compound & space group & system & method & result \\
\hline
HgIrF6 & R-3 & - & PBEsol & single-crystal elastic constant C13 25.77 GPa; single-crystal elastic constant C33 49.12 GPa; single-crystal elastic constant C44 14.73 GPa; maximum local spin moment 0.551 μ_B; ν_VRH 0.364; speed of sound (longitudinal, polycrystalline) 2.288 km/s \\
Hg2Mg5S7 & I-4m2 & - & PBEsol & single-crystal elastic constant C13 52.14 GPa; single-crystal elastic constant C33 67.02 GPa; single-crystal elastic constant C44 26.45 GPa; ν_VRH 0.365; speed of sound (longitudinal, polycrystalline) 4.624 km/s; transverse sound velocity v_t of the polycrystalline aggregate 2.130 km/s \\
LiYbS2 & R-3m & - & BEEF-vdW & single-crystal elastic constant C13 23.50 GPa; single-crystal elastic constant C33 87.05 GPa; single-crystal elastic constant C44 22.64 GPa; ν_VRH 0.247; speed of sound (longitudinal, polycrystalline) 4.348 km/s; transverse sound velocity v_t of the polycrystalline aggregate 2.522 km/s \\
Xe & P6_3/mmc & - & rVV10 & single-crystal elastic constant C13 3.05 GPa; single-crystal elastic constant C33 12.33 GPa; single-crystal elastic constant C44 2.73 GPa; ν_VRH 0.281 \\
PbZrN2 & R-3m & - & HSE06 & single-crystal elastic constant C13 77.81 GPa; single-crystal elastic constant C33 335.8 GPa; single-crystal elastic constant C44 78.92 GPa; ν_VRH 0.241; speed of sound (longitudinal, polycrystalline) 5.680 km/s; transverse sound velocity v_t of the polycrystalline aggregate 3.318 km/s \\
FePdS2 & P-6m2 & lattice fixed to that of VPdS2 & HSE06 & single-crystal elastic constant C13 66.97 GPa; single-crystal elastic constant C33 376.9 GPa; single-crystal elastic constant C44 23.37 GPa; maximum local spin moment 2.986 μ_B; ν_VRH 0.323; speed of sound (longitudinal, polycrystalline) 4.991 km/s \\
CsIF2 & P63/mmc & - & BLYP & single-crystal elastic constant C13 10.98 GPa; single-crystal elastic constant C33 24.54 GPa; single-crystal elastic constant C44 1.33 GPa; ν_VRH 0.403 \\
MgMn2B2 & I4/mmm & - & PBEsol & single-crystal elastic constant C13 123.3 GPa; single-crystal elastic constant C33 441.4 GPa; single-crystal elastic constant C44 133.7 GPa; maximum local spin moment 0.481 μ_B; ν_VRH 0.313 \\
Sc2Se2S & R3m & - & r2SCAN+rVV10 & single-crystal elastic constant C13 13.25 GPa; single-crystal elastic constant C33 45.08 GPa; single-crystal elastic constant C44 10.53 GPa; ν_VRH 0.256 \\
Cu2NiSn & P4/mmm & - & optB88-vdW & single-crystal elastic constant C13 105.0 GPa; single-crystal elastic constant C33 173.7 GPa; single-crystal elastic constant C44 52.63 GPa; ν_VRH 0.357; speed of sound (longitudinal, polycrystalline) 4.570 km/s; transverse sound velocity v_t of the polycrystalline aggregate 2.156 km/s \\
CTi2 & P-3m1 & lattice fixed to that of CV2 & HSE06 & single-crystal elastic constant C13 178.8 GPa; single-crystal elastic constant C33 521.8 GPa; single-crystal elastic constant C44 82.93 GPa; ν_VRH 0.322; speed of sound (longitudinal, polycrystalline) 9.148 km/s; transverse sound velocity v_t of the polycrystalline aggregate 4.690 km/s \\
Ca3BeN2O & P4/mmm & - & r2SCAN & single-crystal elastic constant C13 49.17 GPa; single-crystal elastic constant C33 227.0 GPa; single-crystal elastic constant C44 28.32 GPa; ν_VRH 0.280; speed of sound (longitudinal, polycrystalline) 7.609 km/s; transverse sound velocity v_t of the polycrystalline aggregate 4.204 km/s \\
AuCu2Li & I-4m2 & - & PBEsol & single-crystal elastic constant C13 98.67 GPa; single-crystal elastic constant C33 144.4 GPa; single-crystal elastic constant C44 61.62 GPa; ν_VRH 0.335; speed of sound (longitudinal, polycrystalline) 4.080 km/s; transverse sound velocity v_t of the polycrystalline aggregate 2.033 km/s \\
NbIr2 & P6/mmm & - & PBEsol & single-crystal elastic constant C13 157.0 GPa; single-crystal elastic constant C44 72.00 GPa; ν_VRH 0.371; speed of sound (longitudinal, polycrystalline) 4.926 km/s; transverse sound velocity v_t of the polycrystalline aggregate 2.229 km/s; Debye temperature from elastic constants 301.5 K \\
Fe5BSi2 & I4/mcm & - & PBEsol & single-crystal elastic constant C13 107.4 GPa; single-crystal elastic constant C33 377.9 GPa; single-crystal elastic constant C44 91.82 GPa; maximum local spin moment 1.848 μ_B; ν_VRH 0.261; speed of sound (longitudinal, polycrystalline) 7.221 km/s \\
Sr2AsBr & R-3m & - & BEEF-vdW & single-crystal elastic constant C13 14.76 GPa; single-crystal elastic constant C33 39.09 GPa; single-crystal elastic constant C44 15.24 GPa; ν_VRH 0.236; speed of sound (longitudinal, polycrystalline) 3.530 km/s; transverse sound velocity v_t of the polycrystalline aggregate 2.074 km/s \\